We ran r2SCAN on fcc Rh Σ9 (114)[11̄0] symmetrical tilt grain boundary with C impurity (optimal segregation site, A = 1.23 nm² per solute atom) and found that its closest C-Rh separation at the solute atom is 1.98 Å, its Bader charge of solute C is -0.59 e and its Voronoi atomic volume of segregated C is 8.4 Å³.
When interstitial C at the coincidence interface of RhAl(110) with O-terminated α-quartz SiO2(0001) (most stable site, one solute atom per 1.25 nm², matched at 10:6 surface cells, rotated by 0°, SiO2 strained by 0.9% and -1.1%) is calculated with r2SCAN (remark: an idealized interface, with no sites tried inside the SiO2; the partner has distorted), the closest C-Rh separation at the solute atom is 1.79 Å, the Bader charge of solute C is -0.44 e and the Voronoi atomic volume of segregated C is 13.8 Å³.